Calculated properties

[r²SCAN] orthorhombic ZrMoPCl in #25 (remark: doubtful: it includes the strain energy of another functional's geometry): energy of formation = -0.8 eV per atom
[rev-vdW-DF2] Ge2SbAlTe5 in P3m1, at 0.5 GPa: lattice constant a = 4.170 Å, lattice constant c = 16.79 Å, density = 6.121 g/cm³, mean distance to the nearest neighbour = 2.904 Å, shortest distance from Ge to its first shell of neighbours = 2.912 Å, longest distance from Ge to its first shell of neighbours = 3.026 Å